DFT results

- O vacancy with 2 added F near the a-SiO2/a-InGaZnO4 interface (model 2), within non-crystalline InGaZnO4, 1.3 Å from interface no. 2: HISS (remark: one site in one model; a lower structure may be missing; not checked against measurements) total energy gain from adding 2 free F atoms, with the Fermi level at the top of the valence band of amorphous InGaZnO4 3.29 eV, total detachment energy of 2 F to free atoms, Fermi level at midgap of amorphous InGaZnO4 6.84 eV
- low-density a-InGaZnO4 (ρ = 5.24 g/cm³), O atom (bonded to 1 In and 2 Ga; to 2 In and 2 Ga without the defect; 3.88 Å from the defect) at interstitial H (charge -1; as a hydroxyl; nearest metals In at 2.5 Å, In at 2.7 Å, Zn at 2.8 Å, In at 2.8 Å and In at 3.1 Å): LAK on r2SCAN geometries (remark: such values missed their lab check; a learned potential made the glass; metals trap two of the electrons, and in HSE06 such forms are almost never as stable as charge +1; includes a lasting rearrangement of the glass) NQCC C_Q for ¹⁷O 5.25 MHz
- amorphous In-Ga-Zn oxide (In:Ga:Zn = 3:1:1), hydroxyl's H at interstitial H (charge -1; with two electrons trapped on metals): HSE06 on r2SCAN geometries (remark: such values missed their lab check, which had only other elements; a learned potential made the glass; most sites may ionize in a larger cell; most sites include a lasting rearrangement of the glass; most sites are probably less stable than at charge +1) arithmetic mean of the ²H C_Q magnitudes at 15 sites 0.259 MHz, minimum magnitude of the ²H quadrupolar coupling constant C_Q over 15 sites 0.178 MHz, largest ²H NMR quadrupolar coupling magnitude C_Q in a set of 15 sites 0.302 MHz, SD (1σ) of abs(C_Q) for ²H over 15 sites 0.036 MHz, size of the quadrupole coupling C_Q of ²H (mean over the 5 sites where its O is bonded to 2 In) 0.278 MHz, ²H nuclear quadrupole coupling constant C_Q for H on O coordinated to 2 In and 1 Zn (mean absolute value, 3 sites) 0.231 MHz
- amorphous In-Ga-Zn oxide (In:Ga:Zn = 2:1:1), In atom (bonded to 6 O; 3.03 Å from the defect) at interstitial H (charge -1; as a hydroxyl; nearest metals Zn at 2.5 Å, Ga at 2.8 Å, In at 2.8 Å, In at 3.0 Å and In at 3.0 Å): r2SCAN (remark: not checked against measurements; a learned potential made the glass; it may ionize in a larger cell; metals trap two of the electrons, and in HSE06 such forms are almost never as stable as charge +1; without the cell's charged background, about 0.2 eV higher per unit of positive charge; with the core hole its sign may differ) In 1s binding energy shift in the initial-state approximation, relative to the In mean in the pristine film -0.37 eV, initial-state In 1s core-level binding energy shift relative to the same atom in the defect-free structure 0.05 eV